First-principles data

With r2SCAN meta-GGA, we obtain for Clᵢ in theta-aluminium oxide (at the energy minimum of the migration path) (remark: a rival form or path lies close; not checked against measurements) a lowest eigenvalue of the elastic dipole tensor in charge state +1, with the Fermi level at the VBM (positive for lattice expansion) of 12.3 eV, an intermediate principal value of the elastic dipole tensor (positive = expansive) for charge state +1, Fermi level at the VBM of 18.2 eV and a largest principal elastic dipole component, q = +1, Fermi level referenced to and set at the VBM (positive sign for lattice dilation) of 39.8 eV.